a free-standing (100) film of 6 cation layers cut from polar orthorhombic (Pca21) Hf0.5Zr0.5O2 (polar axis c, Hf and Zr in alternate planes, 1×2 cell, bare, doped with 1 Ta for Hf and 1 N for O per 51 Å² cell, dopants in the outermost cation layer at the face with the lower vacuum level before doping) was studied in one-shot HSE06 on r2SCAN+rVV10 orbitals and geometries (remark: not checked against measurements; the doped film is only metastable), where its Ta solution energy with monoclinic TaON as source and monoclinic HfO$_{2}$ as sink equals -0.162 eV per Ta.